{"formula": "tetragonal Tl2Sr4N", "sg": "I41/amd, #141", "xc": "DFT (r2SCAN)", "net moment [μB/atom]": 0.00}
{"formula": "huntite-type GdCr3B4O12", "xc": "r2SCAN+U", "bulk modulus [GPa]": 192}
{"formula": "trigonal Al2Ti4CN", "sg": "P-3m1, #164", "xc": "DFT (r2SCAN)", "resistivity at 300 K of a square wire 8 nm wide in r2SCAN, with any correction for spin-orbit coupling [μΩ cm]": 43.5, "Drude lifetime of the electrons at 300 K in r2SCAN, with any correction for spin-orbit coupling [fs]": 14.0, "phonon-limited resistivity at 77 K by Ziman's formula [μΩ cm]": 1.86, "plasma energy in r2SCAN, with any correction for spin-orbit coupling [eV]": 3.34, "rise of the phonon-limited resistivity with temperature at 300 K in r2SCAN, with any correction for spin-orbit coupling [% per K]": 0.445, "ratio of the highest to the lowest resistivity by direction in r2SCAN, with any correction for spin-orbit coupling": 1.88}
{"formula": "rhombohedral NiFe3Dy2", "sg": "R-3m, #166", "xc": "r2SCAN+DMFT at 600 K with a fixed double counting", "remark": "4f levels left out", "daylight transmittance of a metal's 10 nm film by DMFT [%]": 20, "paramagnet's gap in DMFT's optics [eV]": 0.0, "weight of the conductivity under 0.5 eV by DMFT, as a share of the bands' [%]": 108, "absorption coefficient at 5000 nm by DMFT [per μm]": 28.9, "reflectance at 5000 nm by DMFT [%]": 84, "solar absorptance of a flat surface by DMFT [%]": 36.9}